Calculated properties

We ran RPBE ΔSCF on r2SCAN+rVV10 geometries on a surface Ta atom (bonded to H and 10 Ta, and to Si of the adsorbate; level with the adsorbate-free surface's top heavy atom; one of 2 alike) beside the adsorbed product of the step SiH3* → SiH2* + H* (earlier: SiH4 dissociates at its bond to H) on adsorbate-free Ta (110) facet (at a coverage of 0.81/nm²) (remark: its lab check passed, but had no case like this; the product may have lower forms) and found that its BE(Ta 4f7/2) relative to the Fermi edge with single-line experimental calibration is 21.79 eV and its tantalum 4f7/2 core-electron binding energy shift (ΔCEBE) from the same level in the substrate is 0.22 eV.
When a surface Ta atom (bonded to 3 N, and to Cl and Hf of the adsorbate; level with the adsorbate-free surface's top heavy atom; one of 2 alike) beside reacted HfCl4 (split into Cl2Hf (on Ta) and 2 × Cl (on Ta)) on bare θ-TaN(0001), ending in Ta (coverage 1.12 per nm²) is calculated with PBEsol ΔSCF on r2SCAN+rVV10 geometries (remark: its lab check passed, but had no case like this; the surface is metastable, as it has a lower form; its calibration, in a metal, may not carry over; other products may be lower), the BE(Ta 4f7/2) relative to the Fermi edge with single-line experimental calibration is 22.40 eV.